Formula	Symmetry	Case	Functional	Remark	Result
Ta2NbC3	Immm	-	DFT-LDA	-	mean density of states in a window of roughly ±0.2 eV centred on E_F 0.326 states/eV per atom
rock-salt NbC	Fm-3m	(001) surface, 6.7 Å film	DFT-LDA	-	mean density of states in a window of roughly ±0.2 eV centred on E_F 0.424 states/eV per atom
TiTaC2	R-3m	-	GGA-PBEsol	-	mean density of states in a window of roughly ±0.2 eV centred on E_F 0.295 states/eV per atom; average Fermi velocity 6.834 10⁵ m/s
TaAs	-	slab model of the (100) surface, about 9 Å thick, with Ge for the outermost As	SCAN	-	mean density of states in a window of roughly ±0.2 eV centred on E_F 0.599 states/eV per atom
TiTaGe2Si2	F222	(110) surface, 6.3 Å film	r²SCAN	-	mean density of states in a window of roughly ±0.2 eV centred on E_F 0.468 states/eV per atom
PdSeS	Pca2_1	(100) surface plane, 11.6 Å film	r²SCAN	doubtful	mean density of states in a window of roughly ±0.2 eV centred on E_F 0.189 states/eV per atom
Cu	-	slab model of the (0001) surface, about 14 Å thick	GGA-PBE	-	mean density of states in a window of roughly ±0.2 eV centred on E_F 0.331 states/eV per atom
Nb	Im-3m	(110) surface plane, 18.7 Å film	GGA-PBEsol	-	mean density of states in a window of roughly ±0.2 eV centred on E_F 1.414 states/eV per atom
Fe2PtPd	Pmmm	(110) surface plane, 8.7 Å film	GGA-PBE	-	mean density of states in a window of roughly ±0.2 eV centred on E_F 0.896 states/eV per atom; spin polarization ratio near the Fermi energy -59.07 %; maximum site-projected spin moment 3.041 μ_B
TaWO4	Cmmm	(010) surface, 3.5 Å film	GGA-PBEsol	doubtful	mean density of states in a window of roughly ±0.2 eV centred on E_F 0.435 states/eV per atom
Ag3Sb	Pmmn	(100) surface plane, 4.9 Å film	GGA-PBE	-	mean density of states in a window of roughly ±0.2 eV centred on E_F 0.210 states/eV per atom
TiSSe	P3m1	2D sheet, 2 layers	PBE+D3(BJ)	-	mean density of states in a window of roughly ±0.2 eV centred on E_F 0.244 states/eV per atom
FeB-type TiSi	-	(010) surface plane, 7.2 Å film	GGA-PBE	-	mean density of states in a window of roughly ±0.2 eV centred on E_F 0.650 states/eV per atom
ordered SnSi1.5Ge0.5C2	R3m	(11-20) surface plane, 6.8 Å film	GGA-PBEsol	-	mean density of states in a window of roughly ±0.2 eV centred on E_F 0.176 states/eV per atom
TiTaSi2	R-3m	-	rev-vdW-DF2	-	mean density of states in a window of roughly ±0.2 eV centred on E_F 0.618 states/eV per atom; average Fermi velocity 4.017 10⁵ m/s
YScAs2	P4/mmm	(110) surface plane, 8.4 Å film	GGA-PBEsol	doubtful	mean density of states in a window of roughly ±0.2 eV centred on E_F 0.096 states/eV per atom
PtPdSi2	Pmn2_1	(100) surface plane, 5.3 Å film	GGA-PBE	-	mean density of states in a window of roughly ±0.2 eV centred on E_F 0.433 states/eV per atom
Co	Fm-3m	(111) surface, 12.0 Å film	DFT-LDA	-	mean density of states in a window of roughly ±0.2 eV centred on E_F 1.026 states/eV per atom; spin polarization ratio near the Fermi energy -64.68 %; maximum site-projected spin moment 1.649 μ_B
Cr2Tl	I4/mmm	(100) surface, 4.5 Å film	vdW-DF-cx	doubtful	mean density of states in a window of roughly ±0.2 eV centred on E_F 0.939 states/eV per atom
Ge	P63/mmc	(0001) surface, 12.0 Å film	GGA-PBEsol	doubtful	mean density of states in a window of roughly ±0.2 eV centred on E_F 0.467 states/eV per atom
VO2	-	slab model of the (100) surface, about 9 Å thick	r²SCAN	-	mean density of states in a window of roughly ±0.2 eV centred on E_F 0.334 states/eV per atom; spin polarization ratio near the Fermi energy 100 %; maximum site-projected spin moment 1.139 μ_B
PtNiGeSi	P4mm	(110) surface, 9.4 Å film	r²SCAN	-	mean density of states in a window of roughly ±0.2 eV centred on E_F 0.222 states/eV per atom
TaMo4	I4/m	(110) surface plane, 9.9 Å film	DFT-LDA	-	mean density of states in a window of roughly ±0.2 eV centred on E_F 0.673 states/eV per atom
Ag2Cd	Immm	(001) surface plane, 13.5 Å film	optB88-vdW	-	mean density of states in a window of roughly ±0.2 eV centred on E_F 0.308 states/eV per atom